formula & symmetry & functional & field gradient Vzz (Te) [×10²¹ V/m²] & field gradient's asymmetry (Te) & field gradient Vzz (Se) [×10²¹ V/m²] & field gradient's asymmetry (Se) \\
\hline
orthorhombic K₂HgSnTe₂Se₂ & Fmm2 & r2SCAN+rVV10 & -45.2 & 1 & -27.1 & 0.99 \\